Simulation summary

Compound  Space group  Theory  Result
molybdenum(IV) telluride (MoTe2)  C2/m  r2SCAN+rVV10  C44 46.5 GPa; C55 10.5 GPa; C66 19.2 GPa; C15 -0.4 GPa; C25 0.1 GPa; C35 -26.7 GPa
orthorhombic calcium metagermanate perovskite  -  r2SCAN  C11 341 GPa; C12 127 GPa; C13 113 GPa; C22 333 GPa; C23 146 GPa; C33 348 GPa
Ag4In3Sn2  C2/m  r2SCAN  C46 -1.7 GPa
BaCaNi4Si2  P-6m2  r2SCAN  C11 191 GPa; C12 73.0 GPa; C13 34.3 GPa; C33 125 GPa; C44 13.9 GPa
Ca2GeRh2  C2/c  r2SCAN  C46 5.8 GPa
Fe7Ge6Ta4  Im-3m  r2SCAN  C11 274 GPa; C12 117 GPa; C44 101 GPa
C2NiSm  Amm2  r2SCAN  C11 215 GPa; C12 77.2 GPa; C13 86.6 GPa; C22 366 GPa; C23 142 GPa; C33 311 GPa
Ag4Ca2Sr3  C2/m  r2SCAN  C44 18.5 GPa; C55 12.1 GPa; C66 15.6 GPa; C15 3.9 GPa; C25 0.7 GPa; C35 6.0 GPa
FePtSb6  C2/m  r2SCAN+rVV10  C44 55.7 GPa; C55 79.2 GPa; C66 55.1 GPa; C15 -6.1 GPa; C25 0.4 GPa; C35 7.0 GPa
In2Pd9Ta  P4/mmm  r2SCAN  C11 248 GPa; C12 143 GPa; C13 142 GPa; C33 235 GPa; C44 85.9 GPa; C66 96.5 GPa
filled skutterudite P12Ru4Sr  -  r2SCAN  C11 286 GPa; C12 106 GPa; C44 110 GPa
Cu2SiSe3  Imm2  r2SCAN  C44 43.9 GPa; C55 41.0 GPa; C66 19.9 GPa
Mg2Pd8Pt3  P-1  r2SCAN  C44 60.3 GPa; C55 51.2 GPa; C66 62.6 GPa; C14 9.7 GPa; C15 21.8 GPa; C16 -10.5 GPa
PdCu2Au  I4/mmm  r2SCAN  C11 234 GPa; C12 122 GPa; C13 155 GPa; C33 179 GPa; C44 86.8 GPa; C66 61.2 GPa
C7H15ClN2O4  P1  r2SCAN+rVV10  C11 26.1 GPa; C12 12.5 GPa; C13 14.0 GPa; C22 25.3 GPa; C23 14.1 GPa; C33 25.9 GPa
CeK2O15Si6  C2/c  r2SCAN  C46 -0.4 GPa
Au4CdK2S4  Ibam  r2SCAN  C11 48.7 GPa; C12 29.3 GPa; C13 23.6 GPa; C22 35.3 GPa; C23 25.4 GPa; C33 45.5 GPa
AuBa4Pt2  I-42d  r2SCAN  C11 58.5 GPa; C12 17.9 GPa; C13 18.4 GPa; C33 59.2 GPa; C44 9.7 GPa; C66 7.1 GPa
PbO  I4/m  r2SCAN+rVV10  C11 31.0 GPa; C12 14.2 GPa; C13 7.3 GPa; C33 84.2 GPa; C44 1.3 GPa; C66 17.6 GPa
Y2MoCrC3  Cm  r2SCAN  C44 63.6 GPa; C55 83.4 GPa; C66 88.1 GPa; C15 -29.1 GPa; C25 8.6 GPa; C35 13.1 GPa
Ni5Si3  Cmmm  r2SCAN  C44 70.3 GPa; C55 107 GPa; C66 118 GPa
Ir9La2Y  R-3m  r2SCAN  C11 307 GPa; C12 177 GPa; C13 130 GPa; C33 355 GPa; C44 43.1 GPa; C14 29.1 GPa
C11H14N2OS  P-1  r2SCAN+rVV10  C24 5.3 GPa; C25 1.7 GPa; C26 -1.5 GPa; C34 3.5 GPa; C35 0.2 GPa; C36 1.9 GPa
NiS4Ta2  P-3m1  r2SCAN+rVV10  C11 237 GPa; C12 74.1 GPa; C13 23.0 GPa; C33 79.1 GPa; C44 22.1 GPa; C14 -3.5 GPa